With GGA-PBE, we obtain for scheelite-type LuVO4 (space group I41/a) an energy of formation of -2.96 eV/atom.

Calculations on Hf1 Mo1 Ni2 Si8 (space group P2/m) with r²SCAN yield a computed band gap of 0.00 eV.

Calculations on P substituting for C (next to 3 Si and 1 Sn) in Sn2Si3C4Ge (space group P3m1) (1 in 16) with PBE+D3 yield a density of states within about 0.4 eV of the Fermi level of 0.111 states/eV per atom.

Calculations on Ga1 In1 O3 (space group R3c) with GGA-PBEsol yield a density of 6.981 g/cm³, a mean distance to the nearest neighbour of 1.979 Å, a lattice constant a of 5.268 Å, a lattice constant c of 13.81 Å, a mean distance from Ga to its 6 nearest neighbours of 2.025 Å and a mean distance from In to its 6 nearest neighbours of 2.184 Å.